DFT results

the reaction CH3CH(CH3)OH* → CH3CH(CH3)O* + H* on Ru(0001) precovered with 0.6 cymene per nm², 1.59 nm² cell, cymene: p-cymene by harmonic transition-state theory on r2SCAN+rVV10//rev-vdW-DF2 (remark: the same calculation in rev-vdW-DF2 missed its lab check on clean surfaces' barriers; any barrier to entering the layer is left out; may be too fast, as any rise to the separated fragments isn't counted) -> log10 of the reactive sticking coefficient at 300 °C, neglecting site blocking by the layer -0.1
initially bare Pd(111), after adsorbing 11.4 Cl per nm², reaction HCl(g) → Cl(surface) + 1/2 H2(g), 0.79 nm² cell by r2SCAN+rVV10 (remark: this method missed its lab check; a rebuilt layer, which a real surface needn't reach; its electronic state is in doubt; r2SCAN+rVV10's magnetism here may be an artefact) -> ΔEr averaged over coverage from 0 to this value -0.49 eV
ZrSi2 [Cmcm], W on Zr's site by RPBE on r2SCAN geometries (remark: not checked against measurements) -> dissolution energy of W with elemental bulk W and Zr as reference states 2.71 eV
the aqueous cleavage of the Ge-Ge bond of Ge(OH)F2-GeH3 (a cluster model of germanium) by F⁻, 3 further explicit waters, etchant at 1 mol/L, associative path by ωB97M-V/C-PCM//B3LYP-D4 (remark: this method missed its lab check; B3LYP-D4 and ωB97M-V disagree, so the saddle may be misplaced; ωB97M-V's barriers for Ge and SiGe are far above those from measured etch rates) -> Gibbs free energy barrier at 25 °C (largest rise from the reactants or any preceding minimum) 135.0 kJ mol⁻¹, per-bond log10 TST rate (rate in s⁻¹) for 1 M etchant at T = 25 °C -10.9
water-phase oxidation of Ge-H in the germanium model cluster GeH₂(GeH₃)-H by H₂O₂ with HCl, one-step oxidation by 1 molar preassociated etchant with 3 added explicit waters by ωB97M-V/SMD//B3LYP-D4 (remark: this method missed its lab check; B3LYP-D4 and ωB97M-V disagree, so the saddle may be misplaced; probably too high, as this functional overestimates saddles with a long O-O bond; ωB97M-V's barriers for Ge and SiGe are far above those from measured etch rates) -> gas-phase electronic contribution to ΔG‡ at 25 °C 78.3 kJ mol⁻¹, solvation contribution to the Gibbs free energy of activation (implicit solvent, 25 °C) 11.7 kJ mol⁻¹, zero-point vibrational energy (ZPVE) contribution to the Gibbs energy of activation at 25 °C -6.4 kJ mol⁻¹, finite-temperature enthalpy correction to the Gibbs free energy barrier (without ZPVE) at 25 °C 2.9 kJ mol⁻¹, entropic contribution (−TΔS‡) to the Gibbs free energy of activation at 25 °C 42.7 kJ mol⁻¹
wurtzite aluminium nitride, pair made of an oxygen-on-nitrogen substitution and a hafnium-on-aluminum substitution, q = -1, S = 1/2, approximate Cs symmetry by DD-PBE0 on HSE06 geometries -> integrated spin density summed over all Al sites 0.32 electrons, integrated spin density summed over all Hf sites 0.41 electrons, integrated spin density summed over all N sites 0.25 electrons, integrated spin density summed over all O sites 0.02 electrons
amorphous In-Ga-Zn oxide (In:Ga:Zn = 2:3:1), O atom (bonded to 3 In and 1 Zn; 3.34 Å from the defect) at an O vacancy with one H 2.6 Å away (charge -1; as H on metal; the missing O was bonded to 3 In; the metals nearest to the vacant site are In at 1.5 Å, In at 2.0 Å, In at 2.3 Å, Ga at 3.1 Å and Zn at 3.2 Å) by LAK on r2SCAN geometries (remark: such values missed their lab check; a learned potential made the glass; metals trap two of the electrons, and in HSE06 such forms are almost never as stable as charge +1) -> ¹⁷O C_Q -2.14 MHz
quartz-type germanium(IV) oxide, phosphorus-on-oxygen substitution by r2SCAN with HSE06 band edges (remark: this method missed its lab check) -> max. stable charge state q 7 e
w-indium mononitride, scandium-on-indium substitution, atoms exchanged with reservoirs of the pure elements by HSE06 hybrid DFT (remark: an unsure finite-size correction; a hybrid suits this metal reservoir poorly; not checked against measurements) -> formation energy with the Fermi level at midgap -3.68 eV, ground-state defect charge for EF − EV = Eg/2 0.00 e, formation energy (charge 0, Fermi level at VBM) -3.68 eV
bare Ir(111) surface, reaction Cu(acac)2 → Cu(acac)* + acac* (dissociative adsorption), 1.02 nm² surface cell by r2SCAN+rVV10 (remark: this method missed its lab check on barriers; a higher saddle may lie on the way; a lower path may exist; crowded by its periodic images; the saddle covers only a later part of the step; the saddle covers only part of the step) -> activation energy of the reverse reaction 0.20 eV
baddeleyite-type hafnium(IV) oxide, oxygen–hafnium divacancy, O site with Hf coordination number 3 and average bond distance 2.08 Å, supercell moment 0 μB for charge -2, 1 μB for charge -3, metastable atomic arrangement for charge -3 by r2SCAN meta-GGA -> generalised configuration coordinate offset ΔQ between the -2 and -3 charge states 3.83 amu^½ Å, maximum atomic displacement between charge states -2 and -3 0.35 angstrom
the reaction CHOH* → COH* + H* on Al/Ru-terminated RuAl(110) by rev-vdW-DF2 (remark: not checked against measurements) -> ΔE of reaction with adsorbates at infinite separation -0.70 eV